Calculated properties

* IrCaSr₂O₆ [P2₁/c]: r²SCAN mean atoms-in-molecules (AIM) basin volume for Sr 16.6 Å3, mean atoms-in-molecules (AIM) basin volume for Ca 10.9 Å3, mean atoms-in-molecules (AIM) basin volume for Ir 10.4 Å3, mean atoms-in-molecules (AIM) basin volume for O 13.9 Å3
* Ga₄Au₃Sr₂Si₂ [Cmmm]: r²SCAN mean atoms-in-molecules (AIM) basin volume for Sr 18.6 Å3, mean atoms-in-molecules (AIM) basin volume for Au 26.3 Å3, mean atoms-in-molecules (AIM) basin volume for Ga 16.5 Å3, mean atoms-in-molecules (AIM) basin volume for Si 24.4 Å3
* Zn₄Cu₂Sr₃ [P6̄m2]: r²SCAN mean atoms-in-molecules (AIM) basin volume for Sr 20.7 Å3, mean atoms-in-molecules (AIM) basin volume for Cu 25.1 Å3, mean atoms-in-molecules (AIM) basin volume for Zn 26.4 Å3
* KNaZnTe2 [C2/c]: r2SCAN+rVV10 mean atoms-in-molecules (AIM) basin volume for K 25.3 Å3, mean atoms-in-molecules (AIM) basin volume for Na 10.5 Å3, mean atoms-in-molecules (AIM) basin volume for Zn 17.7 Å3, mean atoms-in-molecules (AIM) basin volume for Te 56.6 Å3